DFT results

crystal; symmetry; theory; result
cubic BaHg4F12; Im-3m; DFT (r2SCAN); volume 19.9 Å³/atom
monoclinic RbNaPuS3; P21/m; hybrid DFT (HSE06); calculated least direct gap 1.62 eV